Computed values

AuH4BiO4 (P2/m)
functional: PBE+D3(BJ)
hole effective mass (harmonic mean over directions): 0.648 m0

Sn3C2Ge (#156)
functional: PET-OMat-S (machine-learned potential)
C44: 35.09 GPa

CuVSSe (#25), -1% biaxial strain parallel to (001)
functional: DFT (PBEsol)
density of electronic states g(E) within roughly 0.2 eV on either side of the Fermi level: 0.423 states/eV per atom
mean carrier speed at the Fermi energy: 2.513 10⁵ m/s
spin polarisation in the vicinity of the Fermi level: 99.70 %
largest atomic spin magnetic moment: 1.810 μ_B
E_strained − E_unstrained: 0.925 meV atom⁻¹
mean in-plane stress σ∥ (positive = tensile): -0.704 GPa

silver metaphosphate (AgPO3) (#160)
functional: DFT (PBE)
hole effective mass (harmonic mean over directions): 3.447 m0